Simulation summary

compound, symmetry, case, method, remark, result
monoclinic (P21/c) HfO2 with Sc on 12.5% of the cation sites and Ta on 12.5% of the cation sites, -, "stress-free, one quasi-random Hf24Sc4Ta4O64 cell", HSE06 on r2SCAN+rVV10 geometries, not checked against measurements, theoretical energy band gap (counting any defect levels) 5.0 eV
outward diffusion of N at the Si-terminated C54-TiSi2(111) surface, -, "axes a < b < c, 1.5 N atoms/nm², from its most stable site up to 2.15 Å deep to that on the surface", RPBE + harmonic transition-state theory on rescaled rev-vdW-DF2 geometries and vibrations, not checked against measurements; the clean surface is partly reconstructed, log10 k (k in s⁻¹) at 200 °C 8.7; log10 k (k in s⁻¹) at 300 °C 9.5; log10 k (k in s⁻¹) at 400 °C 10.0
a-InGaZnO4 (cooling rate 3 K/ps), -, "Zn atom (bonded to 4 O; 2.74 Å from the defect) at an O vacancy holding two H (charge 0; as two H on metals; the missing O was bonded to 3 Ga; nearest metals Ga at 1.6 Å, Ga at 2.1 Å, Ga at 2.8 Å, Ga at 2.9 Å and Zn at 3.3 Å)", HSE06 on r2SCAN geometries, such values missed their lab check; a learned potential made the glass; includes a lasting rearrangement of the glass, ⁶⁷Zn quadrupole coupling constant (C_Q) 12.4 MHz
C2H2 adsorbed on Ir(111), -, -, rev-vdW-DF2, this method missed its lab check, binding energy to the surface (negative if bound) -3.06 eV; ΔE_form (ref. CH4(g) and H2(g)) 1.45 eV
the gas-phase dissociative electron attachment e⁻ + AlH(OH) → AlH⁻ + OH, -, -, r2SCAN-D4//ωB97X-D3(BJ), not checked against measurements, thermochemical reaction threshold ΔE(0 K) 3.83 eV
Nb, "Im-3m, cubic", "freestanding [111]-oriented nanowire, 0.99 nm in diameter,, 12 atoms per period", DFT (r2SCAN), "the relaxation wasn't fully converged; magnetic here, unlike the bulk, perhaps spuriously; functionals differ widely on its moments", "electronic density of states at the Fermi energy, N(EF) 1.00 states/(eV atom)"
Ni(PF3)3* → Ni(PF3)2* + PF3* on Al/Ni-terminated NiAl(110), -, -, harmonic transition-state theory on rev-vdW-DF2, this method missed its lab check on barriers; an earlier saddle may be higher, "log10(k1/s⁻¹), forward step, T = 200 °C 10.2; log10(k1/s⁻¹), forward step, T = 300 °C 10.6; log10(k1/s⁻¹), forward step, T = 400 °C 10.9; log10 of the reverse rate constant in s⁻¹ at 300 °C, per site at unit coverages 7.5"
gaseous W(tBu)Cl5⁻, -, "doublet, anion of: (tert-butyl)pentachlorotungsten", ωB97X-D3(BJ), -, distance between the central W atom and a coordinating C atom 2.188 Å; shortest centre–ligand W–Cl bond distance 2.330 Å; longest W–Cl distance from the central atom to a ligand 2.380 Å; smallest ∠(C–W–Cl) 79 °; largest C–W–Cl bond angle 159 °; minimum bond angle θ(Cl–W–Cl) 80 °
rock-salt MgO, -, "V_Mg center, lowest formation energy configuration for each q", DD-r2SCAN, not checked against measurements, relaxation volume in charge state -1 with the Fermi level at the valence band maximum 3.1 Å3; relaxation volume in charge state -1 with the Fermi level at the conduction band minimum -7.3 Å3
F atom elimination from TeF3 upon gas-phase electron capture to leave the TeF2⁻ anion, -, -, B2GP-PLYP-D3(BJ)//ωB97X-D3(BJ), not checked against measurements, thermochemical reaction threshold ΔE(0 K) 0.95 eV
D022 Al3Ta, I4/mmm, D022 structure, r2SCAN + SOC + Boltzmann transport, the same calculation in r2SCAN missed its lab check, "a-axis phonon-limited resistivity at 295 K 28.5 μΩ-cm; electrical resistivity due to phonon scattering at 295 K, current along c 43.4 μΩ-cm; phonon-limited electrical resistivity at 295 K, averaged over directions 32.2 μΩ-cm"
gaseous GeF4(NCMe), -, name: (acetonitrile)tetrafluorogermanium, ωB97X-D3(BJ), -, q_Hirshfeld(Ge) 0.68 e; lowest F Hirshfeld atomic charge -0.24 e; maximum F partial atomic charge (Hirshfeld) -0.22 e; Hirshfeld charge on the acetonitrile ligand 0.23 e
"Si(100)-(2×1), with one H on each dimer atom", -, "reaction Si-H* + Si(OEt)4 → Si-Si(OEt)3* + EtOH (ligand exchange on a hydrogen-ended surface), 1.18 nm² cell", r2SCAN+rVV10, not checked against measurements, "energy of adsorption before reaction, with negative values for bound states -0.56 eV; E(separated products) − E(separated reactants) 0.74 eV; E(separated products, best site found) − E(separated reactants) 0.66 eV; energy of the adsorbed products relative to the separated reactants, before desorption 0.38 eV; desorption energy E_des (gaseous product) 0.35 eV"
amorphous In-Ga-Zn-O (In:Ga:Zn = 1:2:1), -, "Ga atom (bonded to 5 O at 1.83 to 2.14 Å), quenched, defect-free, sample ID 4", r2SCAN with semicore states, such values missed their lab check; a learned potential made the glass, C_Q (e²qQ/h) of ⁷¹Ga -27.6 MHz
the aqueous cleavage of the Si-O bond of Si(OH)3-OSiH3 (a cluster model of SiO2) by acid hydrolysis with H3O⁺, -, "no further explicit waters, etchant at 1 mol/L, associative path", r2SCAN-D4/SMD//B3LYP-D4, "this method missed its lab check; with so few waters the separated reactants lie too high, so the etchant seems too reactive", Δ‡G at 25 °C (greatest increase from the reactants or any preceding local minimum) 81.7 kJ/mol; log10 of the Eyring rate constant per bond (s⁻¹) at 25 °C and 1 M etchant -1.5
β-Si3N4(0001) with 6.0 OH and 6.0 NH per nm², -, "reaction O-H* + Ru(EtCp)2 → O-Ru(EtCp)* + EtCpH (Ru(EtCp)2 = bis(ethylcyclopentadienyl)ruthenium) at a full inhibitor layer of bis(dimethylamino)dimethylsilane (bound by SiMe2(NMe2)2 + H* → SiC4H12N* + C2H7N; 2.0 per nm²), less one molecule per cell,, 1.50 nm² cell, gas at 10 Pa", transition-state theory on rev-vdW-DF2//r2SCAN+rVV10, not checked against measurements; the slab has a lower form; with estimated vibrations, "Ea,des of the gaseous product at 250 °C (Arrhenius) 1.29 eV; log10(k_des/s⁻¹) of the gaseous product at 250 °C 7.2"